compound; space group; system; method; remark; result
rhombohedral ScGaAl₂O₆; #146; -; PW91; doubtful; directionally averaged hole effective mass (harmonic mean) 1.073 m₀
orthorhombic Pb₂BiTaO₆; #38; under +2.25% shear between [001] and [100]; DFT-LDA; -; "directionally averaged hole effective mass (harmonic mean) 0.591 m₀; E_strained − E_unstrained -0.271 meV per atom; shear stress component -0.198 GPa"
monoclinic HfSnCl₈; #3; -; DFT (PBE); doubtful; directionally averaged hole effective mass (harmonic mean) 2.506 m₀
Pb3Hf3N8; Imm2; -; r2SCAN meta-GGA; doubtful: the gap is so narrow that the bands may be inverted; directionally averaged hole effective mass (harmonic mean) 0.475 m₀
CeOSe; F-43m; -; DFT-LDA; -; directionally averaged hole effective mass (harmonic mean) 1.153 m₀
orthorhombic Mg₃Se₂S; #36; (010) biaxial strain, ε = +1%; DFT (PBEsol); -; "directionally averaged hole effective mass (harmonic mean) 0.596 m₀; E_strained − E_unstrained 0.990 meV per atom; half-trace of the in-plane stress tensor (compression negative) 0.658 GPa"
Al5InGa2Sb2As6; Pm; -; r2SCAN+rVV10; -; directionally averaged hole effective mass (harmonic mean) 0.297 m₀
monoclinic Cs₅RbCl₆; #10; -; DFT (PBE); doubtful; directionally averaged hole effective mass (harmonic mean) 1.540 m₀
Cu2InGaO4; P2/m; -2% uniaxial strain along [100]; revPBE+D3(BJ); doubtful: the gap is so narrow that the bands may be inverted; directionally averaged hole effective mass (harmonic mean) 1.065 m₀
tetragonal Pb₂ScTaO₆ (lead scandium tantalate); #123; at 2 GPa; r2SCAN meta-GGA; doubtful; directionally averaged hole effective mass (harmonic mean) 0.511 m₀
Cu3In2AlO6; C2/m; at 12 GPa; TPSS; doubtful; directionally averaged hole effective mass (harmonic mean) 2.463 m₀
arsenopyrite-type RuSbS; -; +1.5% axial strain in the [010] direction; WC; -; directionally averaged hole effective mass (harmonic mean) 0.602 m₀
cubic perovskite KNiF3; Pm-3m; -2.4% uniaxial strain along [110]; DFT (PBE); doubtful; directionally averaged hole effective mass (harmonic mean) 8.595 m₀
monoclinic ordered WSe₁.₂₅Te₀.₇₅; #8; (100) biaxial strain, ε = +1.6%; rev-vdW-DF2; -; directionally averaged hole effective mass (harmonic mean) 0.830 m₀
trigonal LaYAl₂O₆; #156; -; WC; doubtful; directionally averaged hole effective mass (harmonic mean) 1.696 m₀
Li7Au2N3; R-3m; -; PBE+D3; doubtful: the gap is so narrow that the bands may be inverted; directionally averaged hole effective mass (harmonic mean) 1.672 m₀